Computed values

compound  case  method  remark  slab HOMO energy vs. vacuum before the reaction step [eV]  lowest unoccupied level of the slab relative to the vacuum level before reaction [eV]  Δμ⊥ per cell (initial surface → TS, outward positive) [e Å]
α-cristobalite SiO2(101) with a surface NH2 density of 4.9 nm⁻²  etch step (*O)SiF3 + Cl2(g) → *OCl + SiClF3(g) (Cl2 breaking the last Si-O back bond; once the site has reacted with 2 HF), 1.63 nm² surface cell  r²SCAN+rVV10  the surface is metastable, as it has a lower form  -6.18  -0.70  -0.16